PH3 adsorbed on Ru/Si-terminated CsCl-type RuSi(110) by r2SCAN+rVV10//rev-vdW-DF2 (remark: the same calculation in rev-vdW-DF2 missed its lab check; some starts fell apart, so it may be short-lived) => Ead (negative = bound) -1.62 eV
one-electron reduction of [VOCl(H2O)4]⁺ to [VCl(OH)(H2O)4]⁺ with uptake of one H⁺ in water by ωB97M-V/C-PCM//B3LYP-D4 with no outer waters (remark: the same calculation in ωB97M-V/SMD missed its lab check) => E° vs SHE 0.59 V
zirconium oxide (Pca2_1, #29), As_i by HSE06 (remark: this charge state isn't settled) => d_min(As–O), q = +5 1.79 Å, d_min(As–O), q = +3 1.73 Å, d_min(As–O), q = +1 1.82 Å
SrAg5 (P6/mmm, #191), cell and coordinates from the r²SCAN meta-GGA by r2SCAN + Boltzmann transport with a constant mean free path (remark: this method missed its lab check) => apparent carrier concentration from the magnitude of the mean Hall coefficient at 295 K 3.47 ×10²² cm⁻³, Hall-effect mobility at 295 K per nm of carrier mean free path 1.52 cm2/V·s
a-InGaZnO4 cooled at a rate of 3 × 10¹² K/s, O atom (bonded to 1 In, 1 Ga and 2 Zn; to 1 In, 1 Ga and 1 Zn without the defect; 2.59 Å from the defect) at interstitial H (charge -1; as H on metal; nearest metals Zn at 1.8 Å, In at 1.9 Å, Zn at 2.5 Å, In at 3.4 Å and Zn at 3.5 Å) by LAK on r2SCAN geometries (remark: such values missed their lab check; a learned potential made the glass; usually not the lowest form at this charge; includes a lasting rearrangement of the glass) => ¹⁷O NMR quadrupolar coupling parameter C_Q 3.95 MHz
[Cr(H2O)6]³⁺(aq) + C2O4²⁻(aq) ⇌ [Cr(C2O4)(H2O)4]⁺(aq) + 2 H2O, ligand, in any protonation state: oxalate by r2SCAN-D4/SMD//B3LYP-D4 with 12 explicit outer waters (remark: the same calculation in ωB97M-V/SMD missed its lab check; the method's mean absolute error on like measurements is 1.9 log units) => log10 of the association constant at 25 °C 11.3
Si(001)-(2×1):H, reaction SiHSiH3(g) + H* → SiH2(SiH3)* (insertion in a surface bond) at a surface Ge atom next to Ge, slab model with a 2.36 nm² lateral cell by r2SCAN+rVV10 (remark: not checked against measurements; a structure isn't fully relaxed) => energy of the product relative to the separated reactants -3.13 eV
amorphous gallium zinc oxide (Ga:Zn = 5:1 in atomic ratio) with interstitial hydrogen, 174-atom cell, configuration 8, Fermi energy at the conduction band edge, ½H2 reference by DD-PBE0 (remark: a learned potential made the glass; the activation energy is too high, to judge by measurements) => sum of the lowest formation energy and the long-range migration barrier, charge +1 1.78 eV
Y-doped layered hexagonal Al0.67Sc0.33N (12.5% of cation sites, layers held flat), zero pressure, one Al26Sc16Y6N48 SQS by r2SCAN (remark: not checked against measurements) => ΔE relative to wurtzite 101.7 meV per formula unit
fluorinated anatase TiO2(101), with 10.3 F per nm², reaction Ti(CH3)* + F* + CH4(g) → Ti(CH3)2* + HF(g) at a top Ti atom (originally bonded to 4 O and 2 F), periodic surface cell, 1.16 nm² in area by HSE06-D3(BJ)//r2SCAN+rVV10 (remark: not checked against measurements; a state may be metastable) => reaction energy of ligand uptake 2.39 eV
elementary step CF2O* + * → CFO* + F* on W(110) by optB88-vdW//rev-vdW-DF2 (remark: the same calculation in rev-vdW-DF2 missed its lab check; the saddle is mainly another motion than the bond's breaking) => activation energy (Ea) relative to the adsorbed reactant state 0.19 eV, TS energy vs. gas-phase reactant -1.16 eV
AlHI2* → AlHI* + I* on Al/Rh-terminated RhAl(110) by RPBE//rev-vdW-DF2 => TS energy vs. gas-phase reactant -1.73 eV
Si(100)(2×1)-H (one H atop each dimer atom) with 6.8 Br per nm² substituted for H, periodic surface cell, 1.18 nm² in area by r2SCAN+rVV10 (remark: from a provisional projection) => arithmetic mean of the Br-Si ICOHP over added Br atoms bonded to 1 Si -6.51 eV, ⟨ICOBI⟩(Br–Si), added Br, CN_Si = 1 0.95
adlayer of MoCp on Mo(321), slab area 1.67 × 10⁻¹⁴ cm² per cell by rev-vdW-DF2 (remark: not checked against measurements; at best metastable in rev-vdW-DF2) => average formation energy per adsorbate at a coverage of 3.0 nm⁻², relative to bulk Mo and gas-phase CH4 and H2 3.85 eV
O vacancy near the interface of HfO2 on SiO2 on Si(001), amorphous HfO2 side of the first SiO2/HfO2 boundary, interface 2, depth 1.1 Å, site coordinated to 3 Hf by HSE06 (remark: one site in one model; not converged with the cell's size; a lower structure may be missing; this method missed its lab check; includes rebonding) => ΔQ between the relaxed geometries of charge states +2 and 0 17.1 amu^½ Å
amorphous GaZnO_x (Ga/Zn = 1/2), Zn atom (neighbours O at 1.89, 2.01, 2.07 and 2.14 Å; nearest metal Zn at 2.79 Å; 2.21 Å from the defect) at an O vacancy (charge +1; the missing O was bonded to 2 Ga and 1 Zn; nearest metals Ga at 1.7 Å, Ga at 1.7 Å, Zn at 2.2 Å, Zn at 2.7 Å and Zn at 3.6 Å) by HSE06 on r2SCAN geometries (remark: a learned potential made the glass; this form is never the stable one in HSE06) => s-like net spin within the atom's PAW radius -0.001 electrons, p-orbital spin population in the atom's PAW sphere 0.003 electrons, on-site d spin population (PAW sphere) 0.006 electrons